First-principles data

crystal & case & theory & remark & result \\
\hline
amorphous indium gallium zinc oxide with an atomic ratio of In:Ga:Zn = 5:1:6 & Zn atom (with a share of the trapped electrons; neighbours O at 1.92, 2.04 and 2.36 Å; nearest metal Zn at 2.43 Å; 1.55 Å from the defect) at an O vacancy with one H 2.4 Å away (charge -1; as H on metal; the missing O was bonded to 1 In and 2 Zn; the metals nearest to the vacant site are Zn at 1.5 Å, Zn at 1.6 Å, In at 2.4 Å, Zn at 2.8 Å and Zn at 2.9 Å) & LAK ΔSCF on r2SCAN geometries & not checked against measurements; a learned potential made the glass; it may ionize in a larger cell; metals trap two of the electrons, and in HSE06 such forms are almost never as stable as charge +1; without the cell's charged background, about 0.2 eV higher per unit of positive charge & Zn 2p chemical shift in binding energy, referenced to the average of all Zn sites in the defect-free film -0.06 eV \\
low-density non-crystalline InGaZnO$_{4}$ (mass density 4.75 g/cm³) & metal atom (of those within 4 Å) whose 1s level changes most at an O vacancy (charge +2) & LAK ΔSCF on r2SCAN geometries & not checked against measurements; a learned potential made the glass; without the cell's charged background, about 0.2 eV higher per unit of positive charge; some sites include a lasting rearrangement of the glass & mean Zn 2p core-level binding-energy shift over the 10 sites bonded to 3 O (relative to the Zn mean in the defect-free film) 0.82 eV; mean Zn 2p core-level binding-energy shift over the 4 sites bonded to 4 O (relative to the Zn mean in the defect-free film) 0.12 eV \\
amorphous Ga-Zn mixed oxide with a molar Ga-to-Zn ratio of 1:2 & Zn atom (neighbours O at 1.92, 1.96 and 2.00 Å; H at 1.65 Å; nearest metal Zn at 2.62 Å; 1.65 Å from the defect) at an O vacancy holding one H (charge +1; as H on metal; the missing O was bonded to 1 Ga and 3 Zn; nearest metals Zn at 1.8 Å, Zn at 1.9 Å, Zn at 2.8 Å, Ga at 3.0 Å and Zn at 3.2 Å) & LAK ΔSCF on r2SCAN geometries & not checked against measurements; a learned potential made the glass; includes a lasting rearrangement of the glass; without the cell's charged background, about 0.2 eV higher per unit of positive charge & Zn 2p chemical shift in binding energy, referenced to the average of all Zn sites in the defect-free film 0.31 eV \\
amorphous indium gallium zinc oxide with an atomic ratio of In:Ga:Zn = 1:4:1 & nearest metal to an H on metal at interstitial H (charge -1) & r2SCAN ΔSCF & not checked against measurements; a learned potential made the glass; without the cell's charged background, about 0.2 eV higher per unit of positive charge; some sites include a lasting rearrangement of the glass; most sites probably have a lower form & Zn 2p XPS binding-energy shift from the element's average in the defect-free film (lowest of 5 sites occupied by Zn) -0.31 eV; Zn 2p BE shift vs. the defect-free film's Zn mean (highest of 5 sites occupied by Zn) 0.55 eV \\
amorphous Ga-Zn mixed oxide with a molar Ga-to-Zn ratio of 1:5 & Zn atom (with a share of the trapped electrons; neighbours O at 2.02, 2.02 and 2.07 Å; nearest metal Ga at 2.44 Å; 1.59 Å from the defect) at an O vacancy (charge 0; the missing O was bonded to 1 Ga and 3 Zn; nearest metals Ga at 1.5 Å, Zn at 1.6 Å, Zn at 2.7 Å, Zn at 2.8 Å and Zn at 3.1 Å) & r2SCAN ΔSCF & not checked against measurements; a learned potential made the glass & Zn 2p chemical shift in binding energy, referenced to the average of all Zn sites in the defect-free film -0.39 eV \\
amorphous Ga-Zn oxide (Ga:Zn = 2:1) & Zn atom (with a share of the trapped electrons; neighbours O at 1.90, 2.01 and 2.46 Å; nearest metal Ga at 2.36 Å; 2.55 Å from the defect) at interstitial H (charge -1; as a hydroxyl; nearest metals Ga at 2.4 Å, Zn at 2.5 Å, Zn at 2.6 Å, Zn at 2.6 Å and Ga at 2.7 Å) & r2SCAN ΔSCF & not checked against measurements; a learned potential made the glass; metals trap two of the electrons; includes a lasting rearrangement of the glass; without the cell's charged background, about 0.2 eV higher per unit of positive charge & Zn 2p chemical shift in binding energy, referenced to the average of all Zn sites in the defect-free film -0.02 eV \\
amorphous indium gallium zinc oxide with an atomic ratio of In:Ga:Zn = 1:3:2 & metal with a share of the trapped electrons at an O vacancy holding one H (charge -1; with two electrons trapped on metals) & LAK ΔSCF on r2SCAN geometries & not checked against measurements; a learned potential made the glass; without the cell's charged background, about 0.2 eV higher per unit of positive charge; some sites may ionize in a larger cell; some sites include a lasting rearrangement of the glass; most sites are probably less stable than at charge +1 & Zn 2p XPS binding-energy shift from the element's average in the defect-free film (lowest of 11 sites occupied by Zn) -0.91 eV; Zn 2p BE shift vs. the defect-free film's Zn mean (highest of 11 sites occupied by Zn) 0.38 eV; mean Zn 2p core-level binding-energy shift over the 3 sites bonded to 2 O (relative to the Zn mean in the defect-free film) 0.31 eV; mean Zn 2p core-level binding-energy shift over the 8 sites bonded to 3 O (relative to the Zn mean in the defect-free film) -0.41 eV \\
amorphous indium gallium zinc oxide with an atomic ratio of In:Ga:Zn = 3:2:1 & Zn atom (with a share of the trapped electrons; neighbours O at 2.01, 2.09 and 2.11 Å; nearest metal Ga at 2.65 Å; 1.59 Å from the defect) at an O vacancy (charge 0; the missing O was bonded to 1 In, 1 Ga and 1 Zn; nearest metals Zn at 1.6 Å, Ga at 1.6 Å, In at 2.2 Å, Ga at 3.2 Å and Ga at 3.7 Å) & r2SCAN ΔSCF & not checked against measurements; a learned potential made the glass & Zn 2p chemical shift in binding energy, referenced to the average of all Zn sites in the defect-free film 0.12 eV \\